Calculated properties

Task: estimate the MS2 result for P incorporated on the As sublattice (site 6 of 6) in In6AlAs6Sb [R3m] (dopant: P, 5.56%).
Answer: theoretical ε(lowest unoccupied) − ε(highest occupied) 0.000 eV